transition-state theory on rev-vdW-DF2//r2SCAN+rVV10 run on β2(2×4) InAs (001) slab with an otherwise bare surface, reaction C2H5* + H* → C2H6(g) (recombinative desorption) at a threefold atom at the trench's edge and the dimer atom that it bears (In-C2H5 and As-H), 2.96 nm² surface cell (remark: r2SCAN+rVV10 missed its lab check on barriers; a higher saddle may lie on the way) finished: log10 of the rate constant of crossing the barrier in s⁻¹ (400 °C) = 2.2, log10 of the rate constant of crossing the barrier in s⁻¹ (550 °C) = 4.2, log10 of the rate constant of crossing the barrier in s⁻¹ (700 °C) = 5.5
HSE06 on r2SCAN geometries run on GaSb (F-43m) at 6.25% Cd occupancy of the Ga site (1.1×10²¹ Cd atoms per cm³), regular array of uncharged dopant atoms, r2SCAN+rVV10-optimized cell of the undoped host, spin-orbit effects omitted (remark: not checked against measurements) finished: band velocity relative to the undoped band's (corrected for the array's band folding, at the Fermi surface) = 0.99, spectral weight kept by the unfolded band (at the Fermi surface) = 85 %, share of the band on Cd (at the Fermi surface) = 3.4 %, share of the band on the replaced atom before doping (at the Fermi surface) = 1.5 %
HSE run on 3C-SiC (F-43m), Pt on Si's site, 3C polytype, charge +1, spin 1/2, about C1 symmetry, nucleus: Pt with 4 C at 2.01 to 2.03 Å, part of the defect and with the most spin (remark: transition-metal guests' couplings missed their lab check; much of the isotropic part may be the PAW potential's error; the orbital term is left out, and may be large) finished: principal ¹⁹⁵Pt hyperfine value (smallest in size) = 101 MHz, principal ¹⁹⁵Pt hyperfine value (middle in size) = -812 MHz, principal ¹⁹⁵Pt hyperfine value (largest in size) = -1014 MHz, core-polarization part of the isotropic ¹⁹⁵Pt hyperfine coupling = -339 MHz
LAK on r2SCAN geometries run on heavily beryllium-doped 4H-SiC (P6_3mc) with 1.56% carbon-site substitution (7.6×10²⁰ cm⁻³), periodically repeated neutral dopants, k site coordinated by 4 Si, r2SCAN lattice constants of the pristine host, site symmetry 3m, no SOC (remark: not checked against measurements; another form is close in energy, and other methods may prefer it; the valence band edge is ill-defined) finished: computed mean energy of the majority-spin Be p level in the gap (above the valence band edge) = 0.66 eV, computed bottom of the majority-spin Be p level in the gap (above the valence band edge) = 0.55 eV, computed top of the majority-spin Be p level in the gap (above the valence band edge) = 0.76 eV, filling of the majority-spin Be p level in the gap = 100 %, share on Be of the majority-spin Be p level in the gap = 28 %
RPBE ΔSCF on r2SCAN+rVV10 geometries run on adsorbate-free Co (0001) facet, C atom (bonded to H, O and C, and to Co of the surface) of intact adsorbed butanal, θ = 1.19 nm⁻² (remark: not checked against measurements) finished: core-level C 1s binding-energy shift (relative to C bonded to H, O and C in gaseous butanal, after adding the adsorbate-free surface's work function) = -3.90 eV
TASK on r2SCAN+rVV10 geometries run on hexagonal 2H-MoS2 (P63/mmc) with Mo sites 4.17% occupied by Hf (7.7×10²⁰ dopants/cm³), neutral dopants periodically arranged in the layered bulk, cell fixed to the undoped r2SCAN+rVV10 one, spin-orbit interaction omitted (remark: not checked against measurements; its carriers just fill a band of the ordered array, and might be free in a random alloy) finished: shift of the valence band edge on doping (aligned at the host's cores) = 0.133 eV, spectral weight kept by the valence band edge = 87 %, share of the valence band edge on Hf = 2.5 %, shift of the conduction band edge on doping (aligned at the host's cores) = 0.035 eV, spectral weight kept by the conduction band edge = 93 %, share of the conduction band edge on Hf = 0.2 %
BEEF-vdW on rescaled rev-vdW-DF2 geometries run on substitutional Cu at the Ti site 1.1 Å below the Si/Ti-terminated Ti5Si3(0001) surface (remark: the same calculation in rev-vdW-DF2 missed its lab check on pure metals) finished: substitution energy (Cu taken from solid Cu, Ti returned to solid Ti) = 1.78 eV, segregation energy (from the like site 3.8 Å deep, negative if this site is favored) = 0.33 eV
HSE run on ordered Hf0.5Zr0.5O2 (Pc), Y_Zr defect, total magnetic moment 2 μB for q = +1 and 1 μB for q = 0 (remark: the same atoms are lower as another defect; the host itself traps this carrier about as well) finished: transition level above valence band (+1/0) = 0.44 eV, transition level below conduction band (+1/0) = 5.18 eV
PBE0-D3(BJ)//ωB97X-D3(BJ) run on gas-phase MgCl⁺ production via e⁻ + MgCl(NiPr2) → MgCl⁺ + NiPr2 + 2e⁻ (remark: not checked against measurements) finished: thermochemical threshold energy at 0 K = 10.72 eV
LAK ΔSCF on r2SCAN geometries run on amorphous Ga-Zn-O with Ga:Zn = 2:1, Ga atom (with a share of the trapped electrons; neighbours O at 1.90, 1.90, 2.23 and 2.30 Å; nearest metal Ga at 2.62 Å; 1.48 Å from the defect) at an O vacancy (charge 0; the missing O was bonded to 2 Ga and 1 Zn; nearest metals Ga at 1.5 Å, Ga at 1.5 Å, Zn at 2.3 Å, Ga at 2.9 Å and Ga at 3.3 Å) (remark: not checked against measurements; a learned potential made the glass) finished: core-level Ga 2p binding-energy shift (relative to its element's mean in the defect-free film) = 0.14 eV
r2SCAN+rVV10 run on bare (111)-oriented Ir, band of the antisymmetric Mo-F stretch of F bonded to Mo (the higher in wavenumber of 2 such; one mode per cell) at the reacting site after the step MoF6 → MoF5* + F*, cell area 1.0 nm² (remark: such values missed their lab check in r2SCAN+rVV10; the product may have lower forms) finished: harmonic wavenumber = 711 cm-1
RPBE run on grain boundary diffusion of F along the Σ3(112)[1-10] symmetric tilt boundary of fcc Rh (remark: the same calculation in r2SCAN missed its lab check) finished: segregation energy from its most stable site in bulk Rh (negative if bound) = -0.95 eV
rev-vdW-DF2 run on OH-terminated α-cristobalite SiO2(101) with 4.9 single Si-OH groups per nm², band of the skeletal bend at CH bonded to two C and Hf (mixed with the skeletal bend at C bonded to three C and Hf; Hf-C stretch of C bonded to three C and Hf; the 3rd highest in wavenumber of 3 such; 2 modes per cell) at the reacting site after the step O-H* + Hf(MeCp)2Me(OMe) → O-Hf(MeCp)2Me* + MeOH, cell area 1.6 nm² (remark: such values missed their lab check in r2SCAN+rVV10; the product may have lower forms) finished: harmonic wavenumber (intensity-weighted mean) = 349 cm-1
r²SCAN run on interstitial oxygen in amorphous indium zinc oxide (In:Zn = 1:3), E_F − E_CBM = 0, Δμ = 0 with respect to ½O2 (remark: a learned potential made the glass; not checked against measurements, and a related check on crystals missed) finished: standard deviation over sites of the formation energy (charge -2) = 0.21 eV
PBEsol at r2SCAN's lattice run on Si2N2O (Cmc21), P on Si's site, charge -1, C1 symmetry, local vibrational mode: the only one, mostly of atoms other than the defect's P, in a phonon gap (remark: its lab check passed, but had no case like this) finished: harmonic wavenumber = 812 cm-1
r2SCAN+rVV10 run on amorphous TiSi2O6, one triplet O2 molecule, at one cell's bottleneck, in a ring of 3 Ti, 4 Si and 7 O atoms, centred 2.33 Å from the nearest atom of the undisturbed glass, closest contact O to O 2.46 Å, at the transition state (remark: a learned potential made the glass; the search can miss sites where the gas takes an electron or reacts) finished: Bader charge of the molecule = -0.04 e, share of the free molecule's spin that stays on it = 0.98, bond length in the molecule = 1.226 Å, largest displacement of an atom of the glass = 0.34 Å, strain energy of the glass = 0.32 eV
HSE06-D3(BJ)//r2SCAN+rVV10 run on hydrogen-terminated Ge(001)-2×1 surface, reaction SiHCl3(g) + H* → SiHCl2* + HCl(g) (exchange with a surface group; the molecule's Si atom gives one of its own H atoms to the leaving group, and takes the surface's) at a surface Sn atom next to Ge, 2.56 nm² surface cell (remark: not checked against measurements) finished: adsorption energy before reaction (negative if bound) = -0.48 eV, reaction energy (from the separated reactants to the separated products) = 0.15 eV, reaction energy (from the separated reactants to the adsorbed products, before desorption) = -0.01 eV, desorption energy of the gaseous product = 0.16 eV
ωB97M-V/SMD//B3LYP-D4 run on aqueous scission of the Ge-Ge bond in Ge(OH)-Ge by OH⁻ at the corner of a 10-atom germanium cage terminated with H, a cluster model of Ge (111), explicit solvation by 3 extra waters, 1 molar etchant, direct channel, not via an adduct (remark: this method missed its lab check; the vibrations don't confirm a saddle) finished: electronic energy of the first transition state relative to the separated reactants (Ge-O forms and Ge-Ge breaks) = -5.0 kJ/mol
r2SCAN+rVV10 run on acetic acid adsorbed on fluorinated wurtzite ZnO(0001), with 5.6 bridging F per nm², undissociated, 0.92 molecules/nm² (remark: the slab has an unscreened polarization field; at best metastable, as a reacted form is lower in r2SCAN+rVV10) finished: shortest bond from adsorbate O to surface Zn = 2.27 Å, shortest hydrogen bond (O-H···F, from the adsorbate's H to the acceptor) = 1.49 Å, largest change in C-O bond length on adsorption = -0.063 Å, largest change in O-H bond length on adsorption = 0.055 Å, largest change in C-C bond length on adsorption = -0.012 Å
ωB97M-V//ωB97X-D3(BJ) run on the gas-phase protolysis Nb((CH3)3CN)(N(CH3)2)3 + HI → Nb((CH3)3CN)(N(CH3)2)2I + HN(CH3)2 (remark: this method missed its lab check on transition metals' reaction enthalpies) finished: reaction enthalpy at 298 K = -97.1 kJ/mol, Gibbs energy of reaction at 100 °C and 1 bar = -108.9 kJ/mol, Gibbs energy of reaction at 200 °C and 1 bar = -111.7 kJ/mol, Gibbs energy of reaction at 300 °C and 1 bar = -114.2 kJ/mol, Gibbs energy of reaction at 400 °C and 1 bar = -116.6 kJ/mol
HSE06 on r2SCAN geometries run on amorphous multicomponent oxide with In, Ga and Zn cations in a mole ratio of 3:1:1, O atom (bonded to 3 In and 1 Ga; 2.84 Å from the defect) at an O vacancy with one H 3.6 Å away (charge -1; as H on metal; the missing O was bonded to 3 In; the metals nearest to the vacant site are Ga at 1.7 Å, In at 1.7 Å, In at 2.3 Å, In at 3.1 Å and In at 3.1 Å) (remark: such values missed their lab check; a learned potential made the glass; it may ionize in a larger cell; metals trap two of the electrons, and in HSE06 such forms are almost never as stable as charge +1) finished: quadrupole coupling C_Q of ¹⁷O = -3.28 MHz
RPBE on r2SCAN geometries run on cubic PtAl2 (Fm-3m), Au diffusion by exchange with a vacancy, substituting for Al, as a complex with a vacant Al site (remark: not checked against measurements) finished: solute-vacancy binding energy (positive if they attract) = 0.06 eV
HSE run on baddeleyite (ZrO2), (Nb_Zr + Ge_Zr) complex, most favourable atomic arrangement for each defect charge (remark: not checked against measurements) finished: relaxation volume (charge -2, Fermi level at the valence band top) = 6.6 Å³, relaxation volume (charge -2, Fermi level at the conduction band bottom) = 7.7 Å³
r²SCAN run on Mg-Ti co-doped wurtzite AlN with 8.33% Mg and 8.33% Ti on the cation sites, (0001) film, +3% biaxial strain, Al40Mg4Ti4N48 SQS cell, homogeneous polarization switching via the h-BN-like structure (remark: the same calculation in r2SCAN+rVV10 missed its lab check; real films switch at far lower fields) finished: intrinsic coercive field from the path's steepest slope (forward) = 16.3 MV/cm, intrinsic coercive field from the path's steepest slope (backward) = 15.4 MV/cm
HISS run on interstitial O in amorphous In-Ga-Zn oxide (In:Ga:Zn = 1:3:6), at a site where it rests at charge 0 as a peroxide ion, with O bonded to Zn at 1.96 Å, Zn at 1.98 Å, and O bonded to Zn at 2.01 Å, Zn at 2.07 Å, Fermi level at the conduction band minimum, against ½O2 (remark: a learned potential made the glass; not checked against measurements, and a related check on crystals missed; a single hole may be bound too weakly; one site in one model) finished: formation energy (charge -1) = -0.32 eV
PBEsol on HSE06 geometries run on orthorhombic HfO2 (Pca2_1), La_Hf defect, charge 0, spin 1/2, about C1 symmetry, nucleus: Hf with 7 O at 2.03 to 2.27 Å, 4.01 Å from the atom with the most spin (remark: a lower, rearranged state exists; the electron may be partly the host's own) finished: net spin on the atom (in its Voronoi cell) = 0.008 electrons
HSE06 ΔSCF on r2SCAN+rVV10 geometries run on hydroxylated anatase TiO2(001) at a terminal OH coverage of 4.7 nm⁻², surface Ti atom (bonded to 4 O, and to 2 O of the adsorbate; 1.4 Å below the adsorbate-free surface's top heavy atom) beside the adsorbed product of the step OH* + H2O2 → OOH* + H2O, θ = 0.78 nm⁻² (remark: the real surface's full reconstruction is left out; its calibration, in a metal, may not carry over; the product may have lower forms; less sure for a transition metal in a compound) finished: core-level Ti 2p3/2 binding energy (from the vacuum level of the adsorbate-free surface, calibrated to one measured line) = 463.36 eV
PBEsol on r2SCAN geometries run on K interstitial in a-Ta50C25N25, atom relaxed after insertion at the largest voids, unweighted mean over sites (remark: the same calculation in r2SCAN missed its lab check; a learned potential made the glass; other atoms move most in some hops; single hops understate the barrier to diffusion) finished: barrier of the easiest single hop = 2.40 eV, solution energy at the easiest hop's saddle (against bulk K) = 5.49 eV
HISS run on O vacancy near the interface of Hf0.5Zr0.5O2/SiO2 on Si(001), 2.7 Å into the amorphous SiO2 from interface 2, the first interface of SiO2 with Hf0.5Zr0.5O2, at a site bonded to 2 Si, Fermi level at the VBM of Si, against O2 molecules (remark: one site in one model; not checked against measurements) finished: formation energy (charge 0) = 5.75 eV
HSE06 on r2SCAN+rVV10 geometries run on tetragonal (P42/nmc) Hf0.5Zr0.5O2 with Al on 12.5% of the cation sites and compensating vacancies on 3.12% of the O sites, clamped to the polar phase's (001) plane at 0% biaxial strain, in its own lowest orientation, one quasi-random Hf14Zr14Al4O62 cell (remark: not checked against measurements; a more distorted form of the stress-free polar phase is lower; the tetragonal cell is distorted, and is tetragonal only on average) finished: highest filled level relative to the polar Pca21 film's (aligned at the anions) = -0.02 eV, lowest empty level relative to the polar Pca21 film's (aligned at the anions) = 0.53 eV
r²SCAN run on zinc-blende GaP (F-43m), Se on P's site next to a vacancy of P, in the lowest form on its migration path (remark: a rival form or path lies close; not checked against measurements) finished: relaxation volume (charge -2, Fermi level at the valence band top) = -1.1 Å³, relaxation volume (charge -2, Fermi level at the conduction band bottom) = 5.0 Å³
r2SCAN+rVV10 run on tetragonal (P42/nmc) HfO2 with Gd on 6.25% of the cation sites and compensating vacancies on 1.56% of the O sites, clamped to the polar phase's (001) plane at +3% biaxial strain, in its own lowest orientation, one quasi-random Hf30Gd2O63 cell (remark: this method missed its lab check; the tetragonal cell is distorted, and is tetragonal only on average) finished: energy relative to the polar Pca21 film = -3.8 meV per formula unit